DFT results

Q: What does HISS give for a nitrogen dangling bond with three Ga neighbours plus an added F atom, near the interface of SiO$_{2}$ grown on the polar faces of GaN (1.0 Å inside GaN from interface 2, SiO$_{2}$/GaN on the (000$\bar{1}$) N face) (remark: one site in one model; a lower structure may be missing; the passivant doesn't stay bonded at the defect; the defect moves or rebonds away from this site; the same calculation in HSE06 missed its lab check)?
A: The 0/-1 trap level above the GaN valence band edge is 2.00 eV and the -1/-2 trap level above the GaN valence band edge is 2.66 eV.

Task: estimate the r2SCAN result for an N vacancy near the interface of Si$_{3}$N$_{4}$ deposited on the polar faces of GaN (1.4 Å inside GaN from interface 1, Si$_{3}$N$_{4}$/GaN on the (0001) Ga face) (remark: one site in one model; one charge is only metastable; the same calculation in HSE06 missed its lab check).
Answer: +3/+2 trap level above the GaN valence band edge -0.06 eV, +3/+1 trap level above the GaN valence band edge -0.10 eV and +2/+1 trap level above the GaN valence band edge -0.14 eV

Task: estimate the HSE06 result for an O vacancy with added NH near the interface of Al2O3 on GaN(0001) (amorphous Al$_{2}$O$_{3}$ on GaN(0001) (Ga face), interface no. 1, 0.8 Å from the interface into the Al$_{2}$O$_{3}$) (remark: one site in one model; one charge is only metastable; the glass itself may hold the carrier; this method missed its lab check).
Answer: +1/0 trap level above the GaN valence band edge -0.27 eV